| Compound | Symmetry | Case | Functional | Remark | Surface formation energy [J/m2] |
|---|---|---|---|---|---|
| ordered Mg2PdGa0.5Al0.5 | P-6m2 | (11-20) face, 4.4 Å film | BEEF-vdW | doubtful: it includes the strain energy of another functional's geometry | 1.01 |
| LiGaSi | F-43m | (110) face, 16.4 Å film | r²SCAN+D3(BJ)-ATM+SOC | doubtful: it includes the strain energy of another functional's geometry | 1.16 |
| NiCuAl | Cmcm | (010) face, 5.9 Å film | DFT (PBEsol) | - | 2.09 |
| ordered Cd0.8Hg0.2Se0.2Te0.8 | Imm2 | (100) face, 6.8 Å film | PET-MAD-S 1.6 (machine-learned potential) | - | 0.29 |
| Cu3InSe4 | I-42m | (100) face, 11.2 Å film | hybrid DFT (HSE06) | doubtful: it includes the strain energy of another functional's geometry | 0.61 |
| PbHfO3 | C2/m | (110) surface, 14.9 Å film | DFT (r2SCAN) | - | 0.62 |
| B1 KBr | - | (001) face, 16.4 Å film | DFT-LDA | doubtful: it includes the strain energy of another functional's geometry | 0.17 |
| Cs2NiCl5 | I4mm | (100) face, 7.2 Å film | DFT (PBEsol) | - | 0.12 |
| AgCuSb | I4/mmm | (100) face, 8.3 Å film | DFT (PBEsol) | - | 0.85 |
| KScS2 | R-3m | (11-20) face, 5.7 Å film | PET-OMAD-S+D3(BJ) (machine-learned potential) | - | 1.02 |
| SrZn2 | P6_3/mmc | (10-10) face, 15.0 Å film | DFT (PBEsol) | - | 0.61 |
| Au2CuSn3 | Cmcm | (110) face, 8.3 Å film | r²SCAN+SOC | doubtful: it includes the strain energy of another functional's geometry | 0.75 |
| Y2CuGa | Fm-3m | (110) face, 9.9 Å film | optB88-vdW | doubtful: it includes the strain energy of another functional's geometry | 1.21 |
| LaPdAuSn2 | P4/nmm | (100) face, 4.6 Å film | DFT (PBEsol) | - | 0.99 |
| Sc6IrAg5 | Cmmm | (010) surface, 7.1 Å film | hybrid DFT (HSE06) | doubtful: it includes the strain energy of another functional's geometry | 1.19 |
| Pb4SnS5 | I4/m | (110) face, 19.7 Å film | HISS | doubtful: it includes the strain energy of another functional's geometry | 0.18 |
| Ta2Co2Al | P4/mbm | (100) face, 13.6 Å film | DFT (r2SCAN) | - | 2.84 |
| AgInTe2 | Pna2_1 | (010) face, 4.5 Å film | N12-SX | doubtful: it includes the strain energy of another functional's geometry | 0.19 |
| Sc6Sn2O | P-3m1 | (0001) face, 10.2 Å film | MACE-MPA-0 (machine-learned potential) | - | 1.12 |
| Pb6Se5 | C2/m | (010) face, 12.6 Å film | MACE-MPA-0 (machine-learned potential) | - | 0.26 |
| KLiTlSb | R3m | (11-20) face, 4.7 Å film | N12 | doubtful: it includes the strain energy of another functional's geometry | 0.27 |
| orthorhombic WP2 | - | (100) face, 4.7 Å film | hybrid DFT (HSE06) | doubtful: it includes the strain energy of another functional's geometry | 2.70 |
| ordered ZnSe0.5Te0.5 | I-42d | (110) face, 6.2 Å film | hybrid DFT (HSE06) | - | 0.33 |
| PtAgO2 | C2/m | (010) surface, 7.7 Å film | mBEEF | doubtful: it includes the strain energy of another functional's geometry | 1.68 |
| NiCu2Al | I4/mmm | (100) face, 5.3 Å film | hybrid DFT (HSE06) | doubtful: it includes the strain energy of another functional's geometry | 1.77 |
| IrPd2Te6 | P-31m | (10-10) face, 12.3 Å film | HISS | doubtful: it includes the strain energy of another functional's geometry | 0.60 |
| TaCo6Si6 | P6/mmm | (10-11) face, 10.9 Å film | DFT (r2SCAN) | - | 2.30 |
| barytocalcite Ba0.5Ca0.5CO3 | - | (010) face, 7.8 Å film | r²SCAN+D3(BJ)-ATM | doubtful: it includes the strain energy of another functional's geometry | 0.93 |
| Sc3C | R-3m | (11-20) face, 9.8 Å film | hybrid DFT (HSE06) | doubtful: it includes the strain energy of another functional's geometry | 1.53 |
| La8AgGa2 | C2/m | (010) face, 7.7 Å film | PET-MAD-S 1.6 (machine-learned potential) | - | 0.78 |
| SrAuAg2 | R3m | (11-20) face, 7.0 Å film | DFT (r2SCAN) | - | 0.78 |
| Ta5Rh | Cmmm | (010) face, 20.3 Å film | MS-PBEl | doubtful: it includes the strain energy of another functional's geometry | 2.91 |